According to r²SCAN+rVV10, tin selenide (010) [Cmcm]/strontium hafnate (010) has an ideal work of separation (W_sep) of 0.96 J/m², a shortest nearest-neighbour distance across the interface of 2.69 angstrom and an interface dipole (ID) of 0.42 eV.

At the r²SCAN+rVV10 level, iridium(110)/bcc tungsten(110) shows an ideal work of separation (W_sep) of 6.19 J/m², a shortest nearest-neighbour distance across the interface of 2.53 angstrom and a contact potential Vc of 0.02 eV.

According to r²SCAN+rVV10, lanthanum oxychloride (001)/cuprous oxide (110) has an ideal work of separation (W_sep) of 0.62 J/m², a shortest nearest-neighbour distance across the interface of 2.20 angstrom and an interface dipole (ID) of -0.90 eV.

According to r²SCAN+rVV10, copper monotelluride (001)/bismuth metasilicate (100) (remark: this method failed a lab check: work of separation) has an ideal work of separation (W_sep) of 0.26 J/m².

At the r²SCAN+rVV10 level, the interface between iridium(111) and B-terminated aluminium diboride-structured zirconium diboride (0001) (remark: this method failed its lab check) shows a separation work of 5.27 J/m² and an effective work of adhesion min(W_sep, 2γ_metal) of 5.27 J/m².

At the r²SCAN+rVV10 level, YGe(010)/SrCaGe(001) (remark: this method failed a lab check: work of separation) shows an ideal work of separation (W_sep) of 1.21 J/m².

At the r²SCAN+rVV10 level, Cu2HgSiSe4(110)/bismuth oxyselenide (112) shows an ideal work of separation (W_sep) of 0.43 J/m², a shortest nearest-neighbour distance across the interface of 2.66 angstrom and an interface dipole (ID) of 0.72 eV.

At the r²SCAN+rVV10 level, P63/mmc MoS2(0001) on F-43m GaP(110) shows an ideal work of separation (W_sep) of 0.27 J/m², a shortest nearest-neighbour distance across the interface of 3.38 angstrom and an interface dipole (ID) of 0.07 eV.